Calculated properties

When Ga2B2AsSb3 (space group R3m) is calculated with MACE-MPA-0 (machine-learned potential), the G_H is 28.62 GPa, the Young's modulus E in the Hill approximation is 74.95 GPa, the elastic stiffness c11 is 100.1 GPa, the elastic stiffness c12 is 38.70 GPa, the elastic stiffness c13 is 48.78 GPa and the elastic stiffness c33 is 124.0 GPa.
When LiNaRbSb (space group R3m) is calculated with DFT-PBEsol, the G_H is 8.57 GPa, the Young's modulus E in the Hill approximation is 21.23 GPa, the elastic stiffness c11 is 39.91 GPa, the elastic stiffness c12 is 7.94 GPa, the elastic stiffness c13 is 3.11 GPa and the elastic stiffness c33 is 20.91 GPa.
When Ge13Pb (space group I-4m2) is calculated with PET-OMat-S (machine-learned potential), the G_H is 34.26 GPa, the Young's modulus E in the Hill approximation is 84.28 GPa, the elastic stiffness c11 is 101.7 GPa, the elastic stiffness c12 is 17.72 GPa, the elastic stiffness c13 is 36.14 GPa and the elastic stiffness c33 is 84.60 GPa.
We ran PET-MAD-S 1.6 (machine-learned potential) on Ge4SSeTe2 (space group R-3m) and found that its G_H is 36.70 GPa, its Young's modulus E in the Hill approximation is 90.29 GPa, its elastic stiffness c11 is 102.6 GPa, its elastic stiffness c12 is 29.33 GPa, its elastic stiffness c13 is 38.55 GPa and its elastic stiffness c33 is 84.35 GPa.
When CrTi4 (space group I4/m) is calculated with SevenNet-l3i5 (machine-learned potential), the G_H is 7.30 GPa, the Young's modulus E in the Hill approximation is 21.42 GPa, the elastic stiffness c11 is 131.2 GPa, the elastic stiffness c12 is 101.2 GPa, the elastic stiffness c13 is 90.87 GPa and the elastic stiffness c33 is 147.0 GPa.
We ran DFT-r2SCAN on ordered CuGaTe0.5Se1.5 (space group C2) and found that its G_H is 30.95 GPa, its Young's modulus E in the Hill approximation is 79.87 GPa, its frequency of the highest optical mode at Γ in the computed cell is 238.4 cm⁻¹, its energy of mixing ΔE_mix (reference states: CuGaSe2 and CuGaTe2, both in space group I-42d) is 13.94 meV per atom, its Poisson's ratio from the Hill-averaged bulk and shear moduli is 0.290 and its isotropic aggregate V_P is 4.302 km/s.
We ran PET-OMat-S (machine-learned potential) on CN2NbTa5 (space group P3m1) and found that its G_H is 95.50 GPa, its Young's modulus E in the Hill approximation is 253.3 GPa, its elastic stiffness c11 is 384.1 GPa, its elastic stiffness c12 is 142.2 GPa, its elastic stiffness c13 is 179.1 GPa and its elastic stiffness c33 is 421.9 GPa.
When BaGaSrZn (space group R3m) is calculated with PET-OMat-S (machine-learned potential), the G_H is 4.06 GPa, the Young's modulus E in the Hill approximation is 11.38 GPa, the elastic stiffness c11 is 33.07 GPa, the elastic stiffness c12 is 12.29 GPa, the elastic stiffness c13 is 15.78 GPa and the elastic stiffness c33 is 21.69 GPa.
When TaRhPt (space group P63/mmc) is calculated with PET-MAD-S 1.6 (machine-learned potential), the G_H is 75.42 GPa, the Young's modulus E in the Hill approximation is 205.2 GPa, the elastic stiffness c11 is 394.4 GPa, the elastic stiffness c12 is 211.7 GPa, the elastic stiffness c13 is 140.6 GPa and the elastic stiffness c33 is 425.6 GPa.
When Al3GaSnAs2Se (space group Cm) is calculated with PET-MAD-S 1.6 (machine-learned potential), the G_H is 33.25 GPa, the Young's modulus E in the Hill approximation is 83.65 GPa, the frequency of the highest optical mode at Γ in the computed cell is 358.6 cm⁻¹, the energy of mixing ΔE_mix (reference states: Ga4SnAs2Se and Al4SnAs2Se, both in space group I-42m) is -0.214 meV per atom, the Poisson's ratio from the Hill-averaged bulk and shear moduli is 0.258 and the isotropic aggregate V_P is 4.942 km/s.
When Ni5Pt3Al2 (space group Pm) is calculated with PET-OMat-S (machine-learned potential), the G_H is 63.30 GPa, the Young's modulus E in the Hill approximation is 171.4 GPa, the frequency of the highest optical mode at Γ in the computed cell is 320.5 cm⁻¹, the energy of mixing ΔE_mix (reference states: Ni4Al and Pt4Al, both in space group I4/m) is -57.35 meV per atom, the Poisson's ratio from the Hill-averaged bulk and shear moduli is 0.354 and the isotropic aggregate V_P is 4.813 km/s.
When Pt3S2Se4 (space group P3m1) is calculated with rVV10, the G_H is 32.23 GPa, the Young's modulus E in the Hill approximation is 80.47 GPa, the elastic stiffness c11 is 167.8 GPa, the elastic stiffness c12 is 54.66 GPa, the elastic stiffness c13 is 33.46 GPa and the elastic stiffness c33 is 38.35 GPa.
We ran DFT-PBEsol on F6HfHg (space group Fm-3m) and found that its G_H is 14.71 GPa, its Young's modulus E in the Hill approximation is 41.32 GPa, its elastic stiffness c11 is 136.5 GPa, its elastic stiffness c12 is 40.23 GPa and its elastic stiffness c44 is 4.69 GPa.
When AlAs7Ga3In3 (space group R3m) is calculated with PET-MAD-S 1.6 (machine-learned potential), the G_H is 32.06 GPa, the Young's modulus E in the Hill approximation is 81.58 GPa, the elastic stiffness c11 is 106.5 GPa, the elastic stiffness c12 is 37.94 GPa, the elastic stiffness c13 is 31.97 GPa and the elastic stiffness c33 is 121.3 GPa.
We ran DFT-r2SCAN on GaInPoSe2 (space group Cc) and found that its G_H is 13.43 GPa, its Young's modulus E in the Hill approximation is 33.05 GPa, its Poisson's ratio from the Hill-averaged bulk and shear moduli is 0.231, its isotropic aggregate V_P is 2.612 km/s and its transverse acoustic velocity v_T in polycrystalline form is 1.545 km/s.
We ran DFT-PBEsol on ordered GaAs0.8Sb0.2 (space group I-4m2) and found that its G_H is 39.80 GPa, its Young's modulus E in the Hill approximation is 99.16 GPa, its elastic stiffness c11 is 125.6 GPa, its elastic stiffness c12 is 23.18 GPa, its elastic stiffness c13 is 46.29 GPa and its elastic stiffness c33 is 101.9 GPa.